* Ge$_2$Nb$_2$O$_7$ (C2/m): DFT-PBEsol atomic volume 12.5 A^3/atom
* Si2STeSe2 (Cm, monoclinic): HSE06+D3(BJ) computed E$_g$^dir 2.341 eV
* Sc$_4$In$_2$N (I4/mmm): DFT (LDA) DOS within ~0.2 eV of E$_F$ 0.740 states/eV per atom
* Cs2NaAlF6 (Fm-3m): DFT-PBEsol direction-averaged optical dielectric constant 2.329, zero-frequency electronic refractive index (directional average) 1.526, signed birefringence (n$_ε$ − n$_ω$) 0.000
* HfPt$_2$Ag (I4/mmm): DFT (r2SCAN) lattice constant a 4.099 Å, c-axis length 7.890 Å, density ρ 16.95 g/cc, mean nearest-neighbor separation 2.844 Å
* AuP$_2$ (P2$_1$/c): LC-ωPBE computed energy band gap 4.50 eV
* NiAuSn2 (P-3m1): rMS-RPBEl (remark: doubtful: it includes the strain energy of another functional's geometry) formation energy per atom -0.29 eV/atom
* CoPdCu2N (P4/mmm), -4.5% biaxial strain in the (001) plane, other dimensions held: SCAN+rVV10 magnetization M 0.33 μ_B/atom
* InGaAlAs$_3$ (Imm2): PET-OMAD-S+D3(BJ) (machine-learned potential) bulk modulus K 66 GPa
* ScRh$_2$PtB (P4/mmm): hybrid DFT (HSE06) DOS within ~0.2 eV of E$_F$ 0.033 states/eV per atom, G$_H$ 97.00 GPa, E$_{Hill}$ 253.4 GPa, stiffness matrix element C11 379.1 GPa, stiffness matrix element C12 140.0 GPa, stiffness matrix element C13 123.3 GPa
* LaCuAl$_6$ (P4/mmm): DFT-PBEsol (remark: without LO-TO splitting) maximum zone-center phonon frequency (no LO-TO splitting) 434 cm⁻¹
* Zr$_2$VSi$_2$Ge (Cmmm): hybrid DFT (HSE06) DOS within ~0.2 eV of E$_F$ 0.367 states/eV per atom, spin polarization near the Fermi level 3.88 %, largest local spin magnetic moment μ$_{spin}$ 0.924 μB